Crystal	Case	Functional	Remark	Diameter of the widest opening once the most weakly held molecule is removed [Å]
bare Ru(0001)	full inhibitor layer of chlorotrimethylsilane (bound by SiMe3Cl → SiC3H8Cl* + ½ H2), 1.57 nm² cell, 2.5 molecules per nm²	r²SCAN+rVV10	a molecule has in effect broken; other bonds change too	4.5